DFT results

Formula	Symmetry	System	Method	Remark	Result	observed
Sr2AuIn3	#8	Tl atom occupying an In lattice site (site 3 of 3), 1 in every 12 substituted	r2SCAN	-	unit cell dimension a 11.64 Å; b lattice parameter 4.905 Å; lattice parameter c 7.954 Å; average bond length at the dopant site (4 nearest neighbors) 3.018 Å; change in average atomic volume 0.382 %	-
Ta5Al3	#69	-	r2SCAN	-	unit cell dimension a 9.593 Å; b lattice parameter 9.593 Å; lattice parameter c 11.79 Å	-
KCdAs	#129	-	HSE06	-	unit cell dimension a 4.580 Å; lattice parameter c 7.960 Å; ρ 4.504 g cm⁻³; nearest-neighbor distance averaged over all atoms 3.020 Å; separation of the closest pair of atoms 2.811 Å	-
Nb5Ge3	#69	-	r2SCAN	-	unit cell dimension a 9.452 Å; b lattice parameter 9.458 Å; lattice parameter c 12.03 Å	-
InAl2P3	#156	Zn atom occupying an Al lattice site (site 4 of 4), 1 in every 16 substituted	r2SCAN	-	unit cell dimension a 3.952 Å; lattice parameter c 19.66 Å; average bond length at the dopant site (4 nearest neighbors) 2.386 Å; change in average atomic volume -0.219 %	-
SrPdGa2Si	C2	-	r2SCAN	-	unit cell dimension a 6.018 Å; b lattice parameter 10.70 Å; lattice parameter c 4.210 Å; ρ 6.199 g cm⁻³; nearest-neighbor distance averaged over all atoms 2.662 Å; mean Sr–neighbor distance (16 nearest neighbors) 3.341 Å	-
Ca2HgSn	#225	Cd atom occupying a Hg lattice site, 1 in every 8 substituted	r2SCAN	-	unit cell dimension a 7.648 Å; average bond length at the dopant site (8 nearest neighbors) 3.334 Å; change in average atomic volume 0.015 %	-
Rb2NbSeCl5	#107	W atom occupying a Nb lattice site, 1 in every 4 substituted	r2SCAN	-	unit cell dimension a 7.172 Å; lattice parameter c 10.17 Å; average bond length at the dopant site (6 nearest neighbors) 2.403 Å; change in average atomic volume -0.530 %	-
Cu2NiO3	Pmmn	-	r2SCAN	not the ground state	unit cell dimension a 3.988 Å; b lattice parameter 9.348 Å; lattice parameter c 3.150 Å; ρ 6.611 g cm⁻³; nearest-neighbor distance averaged over all atoms 1.934 Å; separation of the closest pair of atoms 1.900 Å	-
CsCl-type RhAl	-	Sb atom occupying an Al lattice site, 1 in every 16 substituted	r2SCAN	-	unit cell dimension a 2.999 Å; average bond length at the dopant site (8 nearest neighbors) 2.624 Å; change in average atomic volume 2.124 %	-
Y2IrGa	#123	-	PBEsol	-	unit cell dimension a 3.467 Å; lattice parameter c 6.916 Å	-
L10 CoPt	#123	Ca atom occupying a Pt lattice site, 1 in every 16 substituted	PBEsol	-	unit cell dimension a 2.677 Å; lattice parameter c 3.674 Å; average bond length at the dopant site (12 nearest neighbors) 2.736 Å; change in average atomic volume 1.649 %	-
Sr2Zn2As3	#12	Ag atom occupying a Zn lattice site (site 1 of 2), 1 in every 12 substituted	r2SCAN	-	unit cell dimension a 16.35 Å; b lattice parameter 4.262 Å; lattice parameter c 12.04 Å; average bond length at the dopant site (4 nearest neighbors) 2.700 Å; change in average atomic volume 0.544 %	-
Sc2CuGa2	C2/m	-	r2SCAN	-	unit cell dimension a 9.935 Å; b lattice parameter 4.128 Å; lattice parameter c 9.760 Å	-
Ta4V2Si5	#15	As atom occupying a Si lattice site (next to 3 Si, 5 Ta and 2 V), 1 in every 20 substituted	r2SCAN	-	unit cell dimension a 9.268 Å; b lattice parameter 16.39 Å; lattice parameter c 4.966 Å; average bond length at the dopant site (10 nearest neighbors) 2.683 Å; change in average atomic volume 0.363 %	-
LiCdBO3	P-6	Sb substituting for Cd, 1 in 6	r2SCAN	-	unit cell dimension a 8.356 Å; lattice parameter c 3.299 Å; change in average atomic volume 2.401 %	-
CdTe	-	Sn atom occupying a Te lattice site, 1 in every 16 substituted	r2SCAN	-	unit cell dimension a 6.562 Å; average bond length at the dopant site (4 nearest neighbors) 2.824 Å; change in average atomic volume 0.225 %	-
MgCd6S3Te4	#160	-	r2SCAN	-	unit cell dimension a 4.418 Å; lattice parameter c 75.96 Å	-
CdHg3Se4	#31	Sb atom occupying a Hg lattice site (site 2 of 2), 16.7% Sb doping	r2SCAN	-	unit cell dimension a 8.728 Å; b lattice parameter 7.626 Å; lattice parameter c 7.164 Å; average bond length at the dopant site (4 nearest neighbors) 2.815 Å; change in average atomic volume 1.149 %	-
CaNi4O8	#166	S atom occupying an O lattice site (site 1 of 2), 1 in every 16 substituted	r2SCAN	-	unit cell dimension a 5.722 Å; lattice parameter c 16.54 Å; average bond length at the dopant site (3 nearest neighbors) 2.191 Å; change in average atomic volume 1.367 %	-
SiBi3S6	#36	Sb atom occupying a Si lattice site, 1 in every 4 substituted	PBEsol	-	unit cell dimension a 10.94 Å; b lattice parameter 13.74 Å; lattice parameter c 6.544 Å; average bond length at the dopant site (4 nearest neighbors) 2.660 Å; change in average atomic volume 0.478 %	-
Cd4SSe3	#156	-	r2SCAN	-	unit cell dimension a 4.295 Å; lattice parameter c 28.01 Å	-
Cd2Si2P3As	C2	Sn substituting for Si, 12.5% Sn	HSE06	-	unit cell dimension a 12.14 Å; b lattice parameter 5.760 Å; lattice parameter c 5.799 Å; average bond length at the dopant site (4 nearest neighbors) 2.510 Å; change in average atomic volume 2.292 %	-
AlB2-type MgB2	-	F atom occupying a B lattice site, 1 in every 48 substituted	r2SCAN	-	unit cell dimension a 3.083 Å; lattice parameter c 3.538 Å; change in average atomic volume 1.731 %	-
CuCr2Se4	#141	Ga atom occupying a Cu lattice site, 1 in every 4 substituted	PBEsol	-	unit cell dimension a 7.283 Å; lattice parameter c 10.29 Å; average bond length at the dopant site (4 nearest neighbors) 2.421 Å; change in average atomic volume 2.199 %	-
CaMgP	I4/mmm	-	r2SCAN	-	unit cell dimension a 4.128 Å; lattice parameter c 14.94 Å; ρ 2.487 g cm⁻³; nearest-neighbor distance averaged over all atoms 2.873 Å; separation of the closest pair of atoms 2.819 Å	-
La9ScSn2	#123	In atom occupying a Sn lattice site, 1 in every 4 substituted	r2SCAN	-	unit cell dimension a 5.066 Å; lattice parameter c 15.37 Å; average bond length at the dopant site (12 nearest neighbors) 3.603 Å; change in average atomic volume 0.290 %	-
In2Po5	#12	-	HSE06+D3	-	unit cell dimension a 13.86 Å; b lattice parameter 4.468 Å; lattice parameter c 10.19 Å; ρ 8.106 g cm⁻³; nearest-neighbor distance averaged over all atoms 2.913 Å; conventional unit cell angle β 124.2 deg	-
CaAuGa	#12	-	r2SCAN	-	unit cell dimension a 10.43 Å; b lattice parameter 4.571 Å; lattice parameter c 7.321 Å; ρ 7.912 g cm⁻³; nearest-neighbor distance averaged over all atoms 2.752 Å; conventional unit cell angle β 132.4 deg	-
D019 MoCo3	-	Sn atom occupying a Co lattice site, 1 in every 18 substituted	r2SCAN	doubtful	unit cell dimension a 5.123 Å; lattice parameter c 4.173 Å; average bond length at the dopant site (12 nearest neighbors) 2.642 Å; change in average atomic volume 4.125 %	-
1T-HfS2	#164	-	r2SCAN+D3(BJ)	-	unit cell dimension a 3.630 Å; lattice parameter c 5.878 Å	a = 3.635 Å (CdI2 type)
KCN	#9	-	PBEsol	-	unit cell dimension a 7.345 Å; b lattice parameter 4.370 Å; lattice parameter c 8.838 Å; ρ 1.607 g cm⁻³; nearest-neighbor distance averaged over all atoms 1.723 Å; conventional unit cell angle β 108.4 deg	KCN (cubic, Fm-3m): density = 1.52 g/cm³ (298 K)